crystal; space group; case; theory; minimum optical phonon frequency ω_min at the Γ point (imaginary modes negative) [1/cm]
1T-HfS2; P-3m1; under 2 GPa; PET-OMAD-S+D3(BJ) (machine-learned potential); 162.8